Computed values

Al3Zr (I4/mmm), jump of one host Al atom into a neighboring Al vacancy, 2.83 Å jump with fractional vector -0.5, -0.5, 0, from the 4d Al site to an equivalent one, D023 structure by LAK + a wind-force scattering model (remark: the same calculation in r2SCAN missed its lab check; its sign is often wrong in transition metals) -> electron-wind coefficient K, the wind's effective charge times the resistivity (negative if pushed along the electron flow) (current along the jump) -53 μΩ cm
fluorinated (110)-oriented rutile SnO2 with a surface fluorine concentration of 9.3 atoms nm⁻², reaction Sn(hfac)4* → Sn vacancy + Sn(hfac)4(g) at a top Sn atom (originally bonded to 5 O and 1 F), 1.29 nm² cell by RPBE//r2SCAN+rVV10 (remark: not checked against measurements; a state may be metastable; crowded by its periodic images; sensitive to the slab's thickness; the last uptake includes an O atom's return to its site) -> desorption energy of the etch product -2.52 eV
reaction SiClF2(a) → SiClF(a) + F(a) on δ-Ni2Si(100), Ni termination, b < a < c axis convention by rev-vdW-DF2 (remark: this method missed its lab check) -> activation barrier from the adsorbed reactant 1.02 eV
clean Si(001)-2×1, reaction BH3(g) → BH2* + H* (dissociative adsorption; BH2 goes to the Sb atom and H to the Si atom) at the two atoms of one dimer (bare Si and bare Sb), 2.36 nm² cell by HSE06-D3(BJ)//r2SCAN+rVV10 (remark: r2SCAN+rVV10 missed its lab check on barriers; a higher saddle may lie on the way; the adsorbed state is at another site) -> activation barrier (from the adsorbed state) 1.62 eV
Pd3TlH (Pm-3m, no. 221), r2SCAN structure by DFT-PBEsol -> product ρλ of resistivity and mean free path (constant mean free path) 47.8 ×10⁻¹⁶ Ω m²
gaseous SbCl2, name: antimony dichloride by ωB97M-V without VV10//ωB97X-D3(BJ) -> dipole moment 2.51 D
pristine MgO (100) facet, Cl atom (bonded to Zr, and to Mg of the surface; one of 4 alike) of intact adsorbed ZrCl4, coverage 0.71 per nm² by PBEsol ΔSCF on r2SCAN+rVV10 geometries (remark: not checked against measurements; a bond of the surface opens) -> core-level Cl 2p3/2 binding-energy shift (relative to Cl bonded to Zr in gaseous ZrCl4) -2.56 eV
e + TeH(C2H3) → TeH⁻ + C2H3 (dissociative attachment, gas phase) by CCSD(T)//ωB97X-D3(BJ) (remark: not checked against measurements) -> thermochemical threshold energy at 0 K 0.56 eV
isolated He⁰–Br⁰ atom pair, lowest electronic state found, relative to the separate atoms by scalar-relativistic Hartree-Fock (remark: not checked against measurements) -> interaction energy (0.7 Å apart) 63.21 eV, interaction energy (0.8 Å apart) 39.36 eV, interaction energy (0.9 Å apart) 25.87 eV, interaction energy (1 Å apart) 17.93 eV, interaction energy (1.1 Å apart) 12.69 eV, interaction energy (1.2 Å apart) 9.123 eV
coincidence interface of Rh(111) with Si-terminated 3C-SiC(111), matched at 4:3 surface cells, rotated by 30°, SiC strained by 0.7% and 0.7% by RPBE (remark: the same calculation in r2SCAN missed its lab check; an idealized interface) -> work of adhesion 3.76 J/m²
an isolated pair of neutral Be and Na atoms, lowest electronic state found, spin-unrestricted by scalar-relativistic MP2 (remark: unlike r2SCAN's) -> net number of unpaired spins (0.125 Å apart) 1
elementary step cyclo[C(CC)CCHCHCH]_ads → CCHCHCHCCC_ads at the Al/Ni-terminated NiAl(110) surface by harmonic transition-state theory on rev-vdW-DF2 (remark: this method missed its lab check on barriers) -> log10 of the forward rate constant in s⁻¹ (200 °C) -1.9, log10 of the forward rate constant in s⁻¹ (300 °C) 0.8, log10 of the forward rate constant in s⁻¹ (400 °C) 2.7, log10 of the backward rate constant in s⁻¹ (300 °C) 5.8